Simulation summary

Pd-doped Σ7 (21-30)[0001] symmetric tilt grain boundary of hcp Ru (Ru substitutional site, 2.7 Å off the boundary plane, 1 solute/0.61 nm²) was studied in r²SCAN (remark: this method missed its lab check), where its energy of the segregated solute minus that of the solute on a substitutional site in bulk Ru equals -0.36 eV.
the Ru(0001)/bcc Ta(110) CSL heterointerface containing Pt (most open Ru site, substitutional, solute density 1 per 0.76 nm², matching ratio 6:5 surface cells, θ = 19.5°, Ta strain of 0.2% and -1.8%) was studied in r²SCAN (remark: not checked against measurements; an idealized interface, with no sites tried inside the Ta), where its energy of the segregated solute minus that of the solute on a substitutional site in bulk Ru equals -0.40 eV.